| formula | symmetry | functional | ΔE_f [eV per atom] |
|---|---|---|---|
| trigonal Sn2Ti6N | P-3m1 | PBEsol | -0.78 |